compound  system  theory  remark  energy relative to the mean of the two neighbouring charge states (positive if this form is never stable) [eV]
InGaZnO4 (amorphous)  O vacancy with one H 2.7 Å away (charge 0; as H on metal; the missing O was bonded to 1 In, 1 Ga and 1 Zn; the metals nearest to the vacant site are In at 2.0 Å, Zn at 2.1 Å, Zn at 2.3 Å, Zn at 3.1 Å and In at 3.2 Å)  HSE06  not checked against measurements; a learned potential made the glass; the structure isn't a minimum in HSE06; it may ionize in a larger cell  0.59